{"compound": "Li14Mn2Se9", "space_group": "P-3", "method": "DFT (r2SCAN)", "nearest-neighbour Mn–Se distance [Å]": 2.52, "nearest-neighbour Li–Se distance [Å]": 2.55}
{"compound": "K2TlHgBr5", "space_group": "Cmc21", "method": "r2SCAN+rVV10", "nearest-neighbour Hg–Br distance [Å]": 2.68, "nearest-neighbour Tl–Br distance [Å]": 3.11, "nearest-neighbour K–Br distance [Å]": 3.18}
{"compound": "K6Po2O", "space_group": "P-3m1", "method": "r2SCAN+rVV10", "nearest-neighbour K–O distance [Å]": 2.59, "nearest-neighbour K–Po distance [Å]": 3.67}
{"compound": "ZnMnF4", "space_group": "Pnc2", "method": "r2SCAN+U", "nearest-neighbour Zn–F distance [Å]": 2.01, "nearest-neighbour Mn–F distance [Å]": 2.07}
{"compound": "Sc6BiP2Te3", "space_group": "C2/m", "method": "DFT (r2SCAN)", "nearest-neighbour Sc–P distance [Å]": 2.59, "nearest-neighbour Sc–Te distance [Å]": 2.87, "nearest-neighbour Sc–Bi distance [Å]": 2.88}
{"compound": "La6SiP2S3", "space_group": "C2/m", "method": "r2SCAN+rVV10", "nearest-neighbour La–P distance [Å]": 2.96, "nearest-neighbour La–Si distance [Å]": 2.99, "nearest-neighbour La–S distance [Å]": 3.00}
{"compound": "Mg2RhAl4Ge2", "space_group": "I4/mmm", "method": "DFT (r2SCAN)", "nearest-neighbour Rh–Al distance [Å]": 2.48, "nearest-neighbour Mg–Ge distance [Å]": 2.71}
{"compound": "Cs2K4Mg2O5", "space_group": "C2/m", "method": "DFT (r2SCAN)", "nearest-neighbour Mg–O distance [Å]": 1.89, "nearest-neighbour K–O distance [Å]": 2.62, "nearest-neighbour Cs–O distance [Å]": 3.09}
{"compound": "LaMg2Cu", "space_group": "Cmcm", "method": "DFT (r2SCAN)", "nearest-neighbour Mg–Cu distance [Å]": 2.73, "nearest-neighbour La–Cu distance [Å]": 2.91}
{"compound": "C12H16ClN5O2S", "space_group": "P-1", "method": "r2SCAN+rVV10", "nearest-neighbour H–O distance [Å]": 0.99, "nearest-neighbour H–N distance [Å]": 1.04, "nearest-neighbour C–H distance [Å]": 1.08, "nearest-neighbour C–N distance [Å]": 1.31, "nearest-neighbour C–O distance [Å]": 1.34, "first-neighbor distance r(C–C) [Å]": 1.38}
{"compound": "NaRaSc(BO3)2", "space_group": "R-3", "method": "DFT (r2SCAN)", "nearest-neighbour B–O distance [Å]": 1.37, "nearest-neighbour Sc–O distance [Å]": 2.09, "nearest-neighbour Na–O distance [Å]": 2.39, "nearest-neighbour Ra–O distance [Å]": 2.84}
{"compound": "YZnSi", "space_group": "P63/mmc", "method": "DFT (r2SCAN)", "nearest-neighbour Zn–Si distance [Å]": 2.36, "nearest-neighbour Y–Zn distance [Å]": 3.11}